PET-OMAD-S (machine-learned potential) gives HfZr2TiSi8 [Amm2, orthorhombic] a polycrystalline shear modulus in the Voigt-Reuss-Hill approximation of 93.19 GPa, a modulus of elasticity (Hill average) of 225.5 GPa, a polycrystalline Poisson's ratio ν (Hill average) of 0.210, a longitudinal wave speed cL in a polycrystal of 6.725 km/s, a polycrystalline transverse sound velocity of 4.076 km/s and a Debye temperature from elastic wave velocities of 536.4 K.